DFT-PBEsol predicts that the (001) face of Sr2IrN2 (strontium iridium nitride) (I4/mmm) (18.6 Å film) has a vacuum work function of 1.77 eV. DFT-r2SCAN predicts that an Y substitutional on Ca (site 2 of 3) in SrCa6Mg2 intermetallic (P4/mmm) (1 in 24) has a substitutional energy of 0.39 eV. DFT-r2SCAN gives a neutral Pt vacancy in Fe2Co2PtNi3 (Pmm2) (32-atom cell, from the pure elements) a formation energy of 2.45 eV. r2SCAN+rVV10 predicts that ordered Sn0.5Ge0.25Si0.25(001) (P21/m) (14.0 Å film, hydrogen-capped) has a CBM depth below vacuum of 3.99 eV. DFT (LDA) predicts that a Ta substitutional on Pt in pyrite-type platinum dinitride (1 in 8) (remark: doubtful) has a M_tot per cell of 0.375 μ_B and a highest spin magnetic moment among all atomic sites of 0.189 μ_B. DFT-r2SCAN gives a (001) slab of KMnO4 (permanganate of potash) (about 11 Å thick) an ionisation energy of 7.87 eV. DFT-r2SCAN predicts that neutral antisite Mo on the Mn sublattice in Mo2CrMn3 intermetallic (R-3m) (24-atom cell) has an average outward displacement of the defect's nearest neighbors of 0.065 Å and a maximum host-atom displacement of 0.077 Å. DFT-HSE06 predicts that an Ag substitutional on Nb in C15 Cr2Nb (1 in 8) has a density of states N(E) averaged over approximately E_F ± 0.4 eV of 0.541 states/eV per atom.